First-principles data

| compound | case | theory | remark | result |
|---|---|---|---|---|
| O_i close to the Ge(001)–HfO2 boundary | 5.9 Å into the amorphous HfO2 from interface 1, the upper (001) face of Ge against HfO2, bonded to 3 Hf + 1 O at charge 0, bonded to 3 Hf at charge -2, Fermi level at the VBM of Ge, against O2 molecules | HISS | one site in one model; not checked against measurements | formation energy (charge 0) 0.78 eV; formation energy (charge -1) 1.84 eV |
| GeO2/Ge(001) interface with a nearby oxygen vacancy | 0.4 Å into the amorphous GeO2 from interface 1, at a site bonded to 2 Ge, Fermi level at the VBM of Ge, against O2 molecules | DFT-HSE06 | one site in one model; not checked against measurements | formation energy (charge +1) 3.73 eV; formation energy (charge 0) 3.30 eV; formation energy (charge -1) 4.31 eV; formation energy (charge -2) 4.87 eV |
| HCO adsorbed on Mo(110) precovered with 1.7 C6H6 per nm² | 1.75 nm² cell | optB88-vdW//rev-vdW-DF2 | the same calculation in rev-vdW-DF2 missed its lab check on clean surfaces | formation energy (against CH4(g), H2O(g) and H2(g)) 0.13 eV |
| CCHCHCC adsorbed on Rh(100) | - | optB88-vdW//rev-vdW-DF2 | the same calculation in rev-vdW-DF2 missed its lab check | formation energy (against CH4(g) and H2(g)) 5.36 eV |
| HCO adsorbate on Ir(111) precovered with ethylcyclopentadienyl at an areal density of 1.9 nm⁻² | 1.61 nm² cell | rev-vdW-DF2 | this method missed its lab check on clean surfaces | formation energy (against CH4(g), H2O(g) and H2(g)) 1.25 eV |
| O vacancy near the interface of HfO2/SiO2 on Si(001) (model 2) | 0.1 Å into the amorphous SiO2 from interface 3, the second interface of SiO2 with HfO2, at a site bonded to 1 Hf + 1 Si, Fermi level at the VBM of Si, against O2 molecules | HISS | one site in one model; a nearby site is lower; a lower state of another sort isn't counted; includes a wider rearrangement of the stack; not converged with the cell's size; not checked against measurements | formation energy (charge +2) 4.53 eV |
| oxygen vacancy near the a-Al2O3/a-SiO2 interface | 3.2 Å into the amorphous Al2O3 from interface 2, at a site bonded to 3 Al, Fermi level at the VBM of amorphous Al2O3, against O2 molecules | DFT-HSE06 | one site in one model; not converged with the cell's size; an unsure charge correction; a lower structure may be missing; not checked against measurements | formation energy (charge +2) -1.10 eV |
| SiH3 adsorbed on Ru(0001) precovered with 5.9 Cl per nm² | 1.02 nm² cell | rev-vdW-DF2 | this method missed its lab check on clean surfaces | formation energy (against SiH4(g) and H2(g)) -1.75 eV; change in adsorption energy from the clean surface (positive if weaker) 0.85 eV |
| Al(CH3)2 adsorbed on the PF3-precovered Al-terminated RuAl(100) surface (1.9 PF3/nm²) | 1.07 nm² cell | optB88-vdW//rev-vdW-DF2 | the same calculation in rev-vdW-DF2 missed its lab check on clean surfaces | formation energy (against Al(s), CH4(g) and H2(g)) 0.18 eV; change in adsorption energy from the clean surface (positive if weaker) -0.51 eV |
| near-interface Al_Zn in an a-Al2O3/a-InGaZn4O7 stack | 3.8 Å into the amorphous InGaZn4O7 from interface 2, at a site bonded to 5 O, Fermi level at the VBM of amorphous InGaZn4O7, against fcc Al and hcp Zn | HISS | one site in one model; a hybrid's energy for a metal is a doubtful reference; not checked against measurements | formation energy (charge +1) -7.10 eV |
| interstitial O near the orthorhombic Hf0.5Zr0.5O2(100)/amorphous SiO2 interface | 0.4 Å into the orthorhombic Hf0.5Zr0.5O2 from interface 1, bonded to 1 Hf + 2 O at charge +2, bonded to 1 Hf + 1 Si + 1 Zr at charge -2, Fermi level at the VBM of orthorhombic Hf0.5Zr0.5O2, against O2 molecules | DFT-HSE06 | one site in one model; its depth differs with its charge; not checked against measurements | formation energy (charge +1) -0.22 eV |
| interstitial H near the interface of Al2O3 on 4H-SiC(0001) | 0.4 Å into the amorphous Al2O3 from interface 2, the C face, (000-1), of 4H-SiC against Al2O3, bonded to 1 C at charge +1, bonded to 1 C at charge -1, Fermi level at the VBM of 4H-SiC, against H2 molecules | DFT-HSE06 | one site in one model; includes a wider rearrangement of the stack; not checked against measurements | formation energy (charge -1) -0.40 eV |
| Al(CH3CH(CH2)CH3)3I adsorbed on Al/Cu-terminated η2-CuAl(001) (axes b < c < a) | - | optB88-vdW//rev-vdW-DF2 | the same calculation in rev-vdW-DF2 missed its lab check | formation energy (against Al(s), CH4(g), HI(g) and H2(g)) 4.18 eV |
| atomic N adsorbed on Si-terminated NbSi2(10-12) precovered with 5.9 N per nm² | 1.53 nm² cell | optB88-vdW//rev-vdW-DF2 | the same calculation in rev-vdW-DF2 missed its lab check on clean surfaces; the surface itself rearranges; the layer rearranges into a lower form than its reference | formation energy (against NH3(g) and H2(g)) 0.02 eV; change in adsorption energy from the clean surface (positive if weaker) 0.55 eV |
| Al(CH3CH(CH2)CH3) adsorbed on Al-terminated Ni2Al3(10-11) | - | RPBE//rev-vdW-DF2 | the same calculation in rev-vdW-DF2 missed its lab check | formation energy (against Al(s), CH4(g) and H2(g)) 2.69 eV |
| a-In-Zn-O (In:Zn = 1:1) containing an O_i defect | mean over sites, Fermi level at the conduction band minimum, against ½O2 | HSE06 (relaxed in HSE06) | a learned potential made the glass; not checked against measurements, and a related check on crystals missed | formation energy (charge 0) 0.85 eV |
| CH2C adsorbed on Si/Ti-terminated Ti5Si3(0001) | - | optB88-vdW//rev-vdW-DF2 | the same calculation in rev-vdW-DF2 missed its lab check; the program warned about an electronic state; an adsorbed atom has sunk below the surface | formation energy (against CH4(g) and H2(g)) 1.20 eV |
| CH3CCCHCCHCH adsorbed on Co/Si-terminated CoSi2(110) | - | optB88-vdW//rev-vdW-DF2 | the same calculation in rev-vdW-DF2 missed its lab check | formation energy (against CH4(g) and H2(g)) 7.00 eV |
| O_i point defect near the interface of a-HfO2 on a-InGaZnO4 | 5.5 Å into the amorphous HfO2 from interface 2, bonded to 2 Hf + 1 O at charge +2, bonded to 3 Hf at charge -2, Fermi level at the VBM of amorphous InGaZnO4, against O2 molecules | DFT-HSE06 | one site in one model; its depth differs with its charge; not checked against measurements | formation energy (charge +1) -0.42 eV; formation energy (charge -1) 3.11 eV |
| cyclo[CH(SiI2)CHCHCHCH] adsorbed on Si/Ti-terminated C54-TiSi2(131) (axes a < b < c) | - | r2SCAN+rVV10//rev-vdW-DF2 | the same calculation in rev-vdW-DF2 missed its lab check; some starts fell apart, so it may be short-lived | formation energy (against HI(g), SiH4(g), CH4(g) and H2(g)) 2.04 eV |
| atomic C adsorbed on Si-terminated NiSi2(111) precovered with 15.6 Si per nm² | 1.15 nm² cell | optB88-vdW//rev-vdW-DF2 | the same calculation in rev-vdW-DF2 missed its lab check on clean surfaces; the surface itself rearranges; an adsorbed state may be short-lived | formation energy (against CH4(g) and H2(g)) 2.88 eV; change in adsorption energy from the clean surface (positive if weaker) -0.18 eV |
| H at an interstitial site near the interface between the WSe2 monolayer and its amorphous Al2O3 overlayer | 3.3 Å into the amorphous Al2O3 from interface 2, bonded to 1 O at charge +1, bonded to 2 Al at charge -1, Fermi level at the VBM of monolayer WSe2, against H2 molecules | r2SCAN+rVV10 | one site in one model; includes a wider rearrangement of the stack; not checked against measurements | formation energy (charge +1) -0.80 eV |
| Si vacancy near the Si2N2O/Si(001) interface | 9.0 Å into the Si from interface 2, at a site bonded to 4 Si, Fermi level at the VBM of Si, against Si | HISS | one site in one model; a broken-symmetry spin state; not checked against measurements | formation energy (charge 0) 4.48 eV |
| single N2 molecule in an interstitial position in amorphous 5:1 Ga-Zn oxide | mean over sites beside voids, Fermi level at the conduction band minimum, against N2 gas | HSE06 (relaxed in HSE06) | a learned potential made the glass; not checked against measurements; without dispersion | formation energy (charge 0) 1.38 eV |